First-principles data

r2SCAN-D4//ωB97X-D3(BJ) run on gas-phase dissociation C4F10 → n-C4F9 + F, parent molecule: decafluorobutane (remark: not checked against measurements) finished: energy required to break the bond at T = 0 K = 5.14 eV
scalar-relativistic r2SCAN run on two-atom system of uncharged Li and Ni in free space, positive sign corresponds to δ+ on Ni, lowest electronic state obtained finished: dipole moment μ at an interatomic distance of 0.7 Å = -2.59 D, dipole moment μ at an interatomic distance of 0.8 Å = -2.87 D, dipole moment μ at an interatomic distance of 0.9 Å = -2.90 D, dipole moment μ at an interatomic distance of 1 Å = -2.78 D, dipole moment μ at an interatomic distance of 1.1 Å = -2.62 D, dipole moment μ at an interatomic distance of 1.2 Å = -2.49 D
PBEsol run on the Σ39 (752)[-111] symmetric tilt grain boundary in diamond-cubic Si (remark: not checked against measurements) finished: specific grain boundary energy = 0.536 J/m^2
r²SCAN run on 4H-SiC [P63mc], F on C's site next to N on C's site, 4H polytype, charge 0, on the C site with 4 Si at 1.89 Å and the C site with 4 Si at 1.88 to 1.90 Å (remark: such values missed their lab check) finished: initial-state chemical shift of the carbon 1s binding energy for one atom 4.4 Å from the centre of the defect, referenced to the perfect lattice = -0.13 eV, initial-state chemical shift of the carbon 1s binding energy for one atom 4.5 Å from the centre of the defect, referenced to the perfect lattice = -0.18 eV, initial-state chemical shift of the carbon 1s binding energy for one atom 4.6 Å from the centre of the defect, referenced to the perfect lattice = 0.32 eV
r2SCAN+rVV10//rev-vdW-DF2 run on fragmentation of adsorbed CH₃OH into CH₃ and OH adspecies on Si-terminated t-MoSi₂(112) (remark: not checked against measurements) finished: reaction energy at infinite separation of the adsorbed species = -2.37 eV
RPBE//rev-vdW-DF2 run on SiHCl₃(ads) on NbSi₂(10-12) with Si termination (remark: the same calculation in rev-vdW-DF2 missed its lab check; some starts fell apart, so it may be short-lived) finished: adsorption energy E_ads (negative = bound) = 0.21 eV, formation energy (gas-phase references: HCl, SiH₄, H₂) = -1.93 eV
r2SCAN+rVV10 run on amorphous Si2N2O with 1.7 NH2, 3.4 OH and 3.4 NH per nm², reaction N-H* + RuO4 → N-RuO3(OH)*, 1.18 nm² cell (remark: this method missed its lab check on barriers; an electron probably moves on adsorption; its edge-sharing tetrahedra may be unusually reactive; one patch of a glass that a learned potential made; the slab has a lower form) finished: barrier height measured from the adsorbed state = 1.36 eV
HSE06 run on oxygen vacancy with 2 incorporated fluorine atoms near the interface of amorphous Al₂O₃ on amorphous InGaZnO₄, at a depth of 1.4 Å in amorphous Al₂O₃ from interface 2 (remark: one site in one model) finished: net magnetic moment (spin only) in charge state 0 = 0.00 μ_B